Computed values

We ran r2SCAN+rVV10 on the gallium tin telluride Ga$_{2}$SnTe$_{4}$ (space group No. 66) and found that its Te 5s PDOS per atom integrated over occupied states is 1.7, its centroid of the occupied Te 5s PDOS (E$_{VBM}$ = 0) is -10.62 eV, its Te 5p PDOS per atom integrated over occupied states is 4.3 and its centroid of the occupied Te 5p PDOS (E$_{VBM}$ = 0) is -2.20 eV. When the copper scandium gallium oxide Cu$_{2}$ScGaO$_{4}$ (space group No. 164) is calculated with r2SCAN meta-GGA, the Ga 4p PDOS per atom integrated over occupied states is 0.8, the centroid of the occupied Ga 4p PDOS (E$_{VBM}$ = 0) is -5.37 eV, the O 2p PDOS per atom integrated over occupied states is 5.0 and the centroid of the occupied O 2p PDOS (E$_{VBM}$ = 0) is -4.53 eV. We ran r2SCAN meta-GGA on Tm3Au3Sb4 (space group I-43d) and found that its Tm 5d PDOS per atom integrated over occupied states is 2.1, its centroid of the occupied Tm 5d PDOS (E$_{VBM}$ = 0) is -2.75 eV, its Au 5d PDOS per atom integrated over occupied states is 9.6, its centroid of the occupied Au 5d PDOS (E$_{VBM}$ = 0) is -5.36 eV, its Sb 5s PDOS per atom integrated over occupied states is 1.6 and its centroid of the occupied Sb 5s PDOS (E$_{VBM}$ = 0) is -9.29 eV. We ran r2SCAN meta-GGA on the cesium neptunium osmium oxide CsNpOsO$_{6}$ (space group No. 74) and found that its Os 5d PDOS per atom integrated over occupied states is 5.2, its centroid of the occupied Os 5d PDOS (E$_{VBM}$ = 0) is -4.66 eV, its O 2p PDOS per atom integrated over occupied states is 4.7 and its centroid of the occupied O 2p PDOS (E$_{VBM}$ = 0) is -3.84 eV.